Q: What does r2SCAN give for K2Ni(CO3)2 [R-3m]?
A: The magnetic moment per atom is 0.00 Bohr magnetons per atom.

Task: estimate the PBE result for Na₅MgSiAs [Pmma, orthorhombic].
Answer: magnetic moment per atom 0.00 Bohr magnetons per atom

Task: estimate the PBE result for LaFe2Rh2 [I4/mmm].
Answer: magnetic moment per atom 0.00 Bohr magnetons per atom

Task: estimate the r2SCANh result for BaZn(CO3)2 [R-3].
Answer: magnetic moment per atom 0.00 Bohr magnetons per atom

Q: What does r2SCAN+rVV10 give for hexagonal perovskite RbMgH3 [P63/mmc]?
A: The magnetic moment per atom is 0.00 Bohr magnetons per atom.

Q: What does r2SCAN give for BiThTe (bismuth thorium telluride) [P4/nmm, tetragonal]?
A: The magnetic moment per atom is 0.00 Bohr magnetons per atom.

Task: estimate the r2SCAN+rVV10 result for Lu₂BeSe₄ (lutetium beryllium selenide) [Fd-3m, cubic].
Answer: magnetic moment per atom 0.00 Bohr magnetons per atom

Task: estimate the PBE result for LiTlO₂ (lithium thallium oxide) [I4₁/amd, tetragonal].
Answer: magnetic moment per atom 0.00 Bohr magnetons per atom

Task: estimate the r2SCAN+rVV10 result for Ba₂PdZn₃As₄ (barium palladium zinc arsenide) [P-4m2, tetragonal].
Answer: magnetic moment per atom 0.00 Bohr magnetons per atom

Task: estimate the PBE result for intermetallic TiIr₂ [Pnma, orthorhombic].
Answer: magnetic moment per atom 0.00 Bohr magnetons per atom

Task: estimate the r2SCAN+rVV10 result for WSe3Br6 [R-3].
Answer: magnetic moment per atom 0.00 Bohr magnetons per atom

Task: estimate the r2SCAN result for Na₂OsSbO₆ [C2/m, monoclinic].
Answer: magnetic moment per atom 0.00 Bohr magnetons per atom

Task: estimate the r2SCAN result for YbBi₂O₄Br [P4/mmm, tetragonal].
Answer: magnetic moment per atom 0.00 Bohr magnetons per atom

Task: estimate the HSE06 result for Lu₄B₂O₉ [P2₁/c, monoclinic].
Answer: magnetic moment per atom 0.00 Bohr magnetons per atom

Task: estimate the r2SCAN+U result for BaLu₂NiO₅ (barium lutetium nickel oxide) [Immm, orthorhombic].
Answer: magnetic moment per atom 0.00 Bohr magnetons per atom

Task: estimate the r2SCAN result for V₄AlGeC₂ [P-6m2, hexagonal].
Answer: magnetic moment per atom 0.00 Bohr magnetons per atom

Task: estimate the r2SCAN+U+rVV10 result for ScTi₃Cl₈ (scandium titanium chloride) [P2, monoclinic].
Answer: magnetic moment per atom 0.00 Bohr magnetons per atom

Task: estimate the r2SCAN+D4 result for SOBr₂ [P2₁/c, monoclinic].
Answer: magnetic moment per atom 0.00 Bohr magnetons per atom

Task: estimate the PBE result for C15 CaAl2 [Fd-3m].
Answer: magnetic moment per atom 0.00 Bohr magnetons per atom

Q: What does PBE give for LuB₁₂ (lutetium boride) [Fm-3m, cubic]?
A: The magnetic moment per atom is 0.00 Bohr magnetons per atom.

Q: What does r2SCAN give for intermetallic Na₂In₃Pb [R-3m, rhombohedral]?
A: The magnetic moment per atom is 0.00 Bohr magnetons per atom.

Task: estimate the PBE result for Bi₈Te₅S₇ [R3m, rhombohedral].
Answer: magnetic moment per atom 0.00 Bohr magnetons per atom

Task: estimate the r2SCAN result for Cs₄GeO₄ [P-42₁c, tetragonal].
Answer: magnetic moment per atom 0.00 Bohr magnetons per atom

Q: What does PBE give for C40 NbSi2 [P6422]?
A: The magnetic moment per atom is 0.00 Bohr magnetons per atom.